r2SCAN+rVV10 predicts that the band of the Si-O stretch of O bonded to Hf and Si (mixed with the Hf-O stretch of O bonded to Hf and Si; one mode per cell) at the reacting site before the step Hf-O-H* + GaMe3 → Hf-O-GaMe2* + CH4 (earlier: HfCl4 binds at O-H and loses Cl as HCl, then H2O replaces the grafted group's Cl with OH, releasing HCl (three times)) on SiO2(101) (α-cristobalite, 4.9 single silanols/nm²) (1.6 nm² cell) (remark: such values missed their lab check in r2SCAN+rVV10) has a harmonic wavenumber of 1051 cm-1 and a harmonic wavenumber with D in place of H of 1046 cm-1.
optB88-vdW on rev-vdW-DF2 geometries predicts that an ordered monolayer of the amine C18H39N (R-NH2 → RNH2*, R = octadecyl) on clean iridium (111) surface (remark: not checked against measurements; a thicker slab probably binds a little more strongly; a small difference, which magnifies errors) has a reaction energy per added molecule (on going from 3.93 to 4.49 per nm², negative if favourable) of -2.1 eV and a reaction energy per added molecule (on going from 4.49 to 5.24 per nm², negative if favourable) of -1.7 eV.
HSE predicts that the point defect B_i in β-Si3N4 (#176) (remark: a lower state may be missing; a charge may not be stable; an unsure finite-size correction; the carriers may be the host's own; the host's gap may be too narrow; this method missed its lab check) has a transition level above valence band (-4/-5) of 5.69 eV and a transition level below conduction band (-4/-5) of 0.07 eV.
HSE06 on r2SCAN geometries predicts that an O atom (bonded to 3 Ga; 2.10 Å from the defect) at an O vacancy holding two H (charge +2; as one H on metal and a hydroxyl; the missing O was bonded to 3 Ga; nearest metals Ga at 1.8 Å, Ga at 1.9 Å, Ga at 2.3 Å, Ga at 3.0 Å and Ga at 3.7 Å) in Ga2O3 in the amorphous phase (remark: such values missed their lab check; a learned potential made the glass) has a quadrupole coupling C_Q of ¹⁷O of 6.16 MHz.
r2SCAN+rVV10//rev-vdW-DF2 predicts that CN adsorbed on Si-terminated Mo3Si(110) precovered with 17.7 Si per nm² (1.35 nm² cell) (remark: the same calculation in rev-vdW-DF2 missed its lab check on clean surfaces; the surface itself rearranges; the search may have missed a lower arrangement of the layer) has a formation energy (against CH4(g), NH3(g) and H2(g)) of 3.18 eV and a change in adsorption energy from the clean surface (positive if weaker) of 0.31 eV.
transition-state theory with Eckart tunneling on PW6B95-D3(BJ)//ωB97X-D3(BJ) gives the gas-phase ligand exchange via proton transfer MoBr4 + HN(CH3)2 → Mo(N(CH3)2)Br3 + HBr (remark: the same calculation in ωB97M-V missed its lab check on rates) a log10 of the rate constant in cm³ molecule⁻¹ s⁻¹ (100 °C, high-pressure limit) of -19.2, a log10 of the rate constant in cm³ molecule⁻¹ s⁻¹ (200 °C, high-pressure limit) of -18.1, a log10 of the rate constant in cm³ molecule⁻¹ s⁻¹ (300 °C, high-pressure limit) of -17.3 and a log10 of the rate constant in cm³ molecule⁻¹ s⁻¹ (400 °C, high-pressure limit) of -16.7.
GGA-PBEsol gives Ti diffusion along the Σ5 (001) twist grain boundary in fcc Rh (remark: the same calculation in r2SCAN missed its lab check) an energy of the substitutional Ti above the most stable state of Ti there of 0.00 eV and an energy of the pair of substitutional Ti and a vacancy on Rh sites above the most stable state of Ti there of 1.32 eV.
r²SCAN predicts that Ar_i diffusion in periclase (MgO) (path: the lowest for long-range travel, charge 0) (remark: a rival form or path lies close; not checked against measurements) has a lowest principal value of the saddle's elastic dipole less the ground state's orientation average (positive if it expands the crystal) of -22.6 eV, a middle principal value of the saddle's elastic dipole less the ground state's orientation average (positive if it expands the crystal) of 9.2 eV and a highest principal value of the saddle's elastic dipole less the ground state's orientation average (positive if it expands the crystal) of 17.4 eV.
optB88-vdW//rev-vdW-DF2 gives SiH3SiHSiH3* on Co/Si-terminated CoSi(100) bearing 1.3 pre-adsorbed N,N′-diisopropylacetamidinate (iPr-amd) ligands per nm² (1.56 nm² cell, iPr-amd: N,N'-diisopropylacetamidinate) (remark: the same calculation in rev-vdW-DF2 missed its lab check on clean surfaces; the clean surface's cell may differ in width) a change in adsorption energy from the clean surface (positive if weaker) of 0.73 eV.
GGA-PBEsol predicts that tin at the coincidence-lattice interface of rhodium (111) with the nitrogen-terminated (111) face of TiN (one solute atom per 1.00 nm², matched at 16:13 surface cells, rotated by 13.9°, TiN strained by -0.4% and -0.4%) (remark: the same calculation in r2SCAN missed its lab check; an idealized interface, with no sites tried inside the TiN) has a Rice-Wang change in the work of separation per solute atom (negative if embrittling) (solute on the Rh fracture surface) of -1.38 eV.
PBEsol on HSE06 geometries gives N on B's site next to interstitial H in h-BN (P63/mmc) (at the measured lattice, charge -2, spin 1/2, about C1 symmetry, nucleus: N with 3 B at 1.42 to 1.53 Å, 2.49 Å from the atom with the most spin) an isotropic ¹⁴N hyperfine coupling a of 7.11 MHz, an axial ¹⁴N hyperfine coupling b (A∥ = a + 2b) of 1.11 MHz, a quadrupole coupling eQVzz/h of ¹⁴N of -0.43 MHz and a net spin on the atom (in its Voronoi cell) of 0.019 electrons.
r2SCAN+rVV10 gives the band of the torsion of OH bonded to Hf (mixed with the antisymmetric Hf-O stretch of OH bonded to two Hf; the lower in wavenumber of 2 such; one mode per cell) on a-HfO2 terminated by OH at an areal density of 6.7 nm⁻² (1.2 nm² cell) (remark: such values missed their lab check in r2SCAN+rVV10; one small patch, and a learned potential made the glass; less sure, as it couples to atoms that were held) a harmonic wavenumber of 382 cm-1.
r²SCAN predicts that the As_N-Li_Ga associate in hexagonal GaN (charge 0, atom: Ga with 3 N at 1.93 to 1.94 Å and 1 As at 2.34 Å, 2.3 Å from the defect) (remark: HSE06 may give another structure) has a Bader charge of Ga (ground state) of 1.40 e and a change in the Bader charge of Ga (from the perfect crystal) of -0.21 e.
harmonic transition-state theory on optB88-vdW//rev-vdW-DF2 gives the SiH4* → SiH3* + H* step on an Ru(0001) slab with 3.1 Me-amd per nm² already adsorbed (1.59 nm² cell, Me-amd: N,N'-dimethylacetamidinate) (remark: the same calculation in rev-vdW-DF2 missed its lab check on clean surfaces' barriers) a log10 of the backward rate constant in s⁻¹ (300 °C, per site at unit coverages) of 6.3.
r2SCAN+rVV10 gives a single Sn adatom on bare AlN(10-10) a distance to the nearest N atom (at its lowest site) of 2.37 Å, a height above the clean surface's outermost atom (at its lowest site) of 1.84 Å, a Bader charge (at its lowest site) of 0.22 e and a magnitude of its Hirshfeld spin moment (at its lowest site) of 0.00 μB.
ωB97M-V//ωB97X-D3(BJ) gives the gas-phase oxidative addition NbHCp2 + H2 → NbH3Cp2 (remark: this method missed its lab check on transition metals' reaction enthalpies) a reaction enthalpy at 298 K of -83.1 kJ/mol, a Gibbs energy of reaction at 100 °C and 1 bar of -29.3 kJ/mol, a Gibbs energy of reaction at 200 °C and 1 bar of -14.7 kJ/mol, a Gibbs energy of reaction at 300 °C and 1 bar of 0.2 kJ/mol and a Gibbs energy of reaction at 400 °C and 1 bar of 15.1 kJ/mol.
r2SCAN+rVV10 predicts that the reaction B-O + HCl → B-Cl + H-O of one molecule with one B-O bond in borosilicate glass with four B to 15 Si (modelled as Si30B8O72) (at one 1.37 Å bond picked for a low product, with the attacked B bonded to 3 O, and the leaving O to 2 B at an angle of 130° to the bond, at the transition state) (remark: the glass is a bond-switching model) has a Bader charge of the attacked B of 2.38 e, a Bader charge of the leaving O of -1.55 e, a Bader charge of the molecule's Cl of -0.62 e and a Bader charge of the transferred H of 0.60 e.
r2SCAN on HSE06 geometries gives the Se_Si-F_i associate in Si-I (charge 0, spin 1/2, about Cs symmetry, nucleus: F with 1 Si at 1.62 Å, part of the defect, 3.13 Å from the atom with the most spin) (remark: probably depends on the cell's size; sensitive to the k-mesh) a net spin on the atom (in its Voronoi cell) of 0.016 electrons.
r2SCAN+rVV10 gives a surface S atom (bonded to H and Zn, and to Al of the adsorbate; donating an H bond to S; level with the adsorbate-free surface's top heavy atom; one of 2 alike) beside the adsorbed product of the step S-H* + AlMe3 → S-AlMe2* + CH4 on zinc-blende ZnS(110) with as many H2S as top-layer Zn, one in three dissociated to SH and H (coverage 0.82 per nm²) (remark: the surface is metastable, as it has a lower form; the product may have lower forms) a bond length S-H of 1.35 Å, a bond length S-Zn of 2.33 Å, a bond length S-Al (to the adsorbate) of 2.36 Å and a hydrogen-bond length from H to its acceptor (donated to S) of 2.49 Å.
r²SCAN predicts that H_i in a-In-Nb-O (In:Nb = 5:1) (Fermi level at the conduction band minimum, against ½H2) (remark: a learned potential made the glass; not checked against measurements; single trapped electrons weren't searched, and may be lower in hybrids) has a standard deviation over sites of the formation energy (charge +1) of 0.20 eV and a standard deviation over sites of the formation energy (charge -1, counting only the hydride at -1) of 0.25 eV.
GGA-PBEsol predicts that an isolated Ti adatom at the A step of stepped Os(0001) (square microfacet) (remark: the same calculation in r2SCAN+rVV10 missed its lab check on metal adatoms) has an adsorption energy at the step's foot, from the free atom (negative if bound) of -7.836 eV.
r²SCAN gives a Ga dangling bond (back-bonds to two As and one O) near Al2O3 on In0.5Ga0.5As(001) with a cation-terminated surface (0.5 Å into the In0.5Ga0.5As from interface 1, the upper cation-terminated (001) face of In0.5Ga0.5As against Al2O3, total charge 0, reaction: Ga-H + HF → Ga-F + H2) (remark: one path at one site in one model; only H's modes are counted, with one too many at the saddle; not checked against measurements) a zero-point correction to the forward barrier (with hydrogen) of -0.056 eV, a zero-point correction to the forward barrier (with deuterium) of -0.040 eV, a zero-point correction to the reverse barrier (with hydrogen) of 0.055 eV, a zero-point correction to the reverse barrier (with deuterium) of 0.039 eV, a zero-point correction to the reaction energy (with hydrogen) of -0.111 eV and a zero-point correction to the reaction energy (with deuterium) of -0.079 eV.
DD-PBE0 on HSE06 geometries gives the Al_Zr-v_O associate in hafnium zirconium oxide HfZrO4 (#7) (polar orthorhombic phase, Hf and Zr in alternate (001) planes, charge 0, spin 1/2, on the O site with 2 Hf and 2 Zr at a mean 2.19 Å, about C1 symmetry, nucleus: Al with 6 O at 1.90 to 2.14 Å, part of the defect, 3.8 Å from the atom with the most spin) a quadrupole coupling eQVzz/h of ²⁷Al of -4.19 MHz and a net spin on the atom (in its Voronoi cell) of 0.002 electrons.
rev-vdW-DF2 predicts that gaseous Yb(hmds)2(tmeda) (from the crystal with space group C2/c, 2 formula units per primitive cell) has a dipole moment of 7.74 D and a mean Yb-N bond length of 2.434 Å.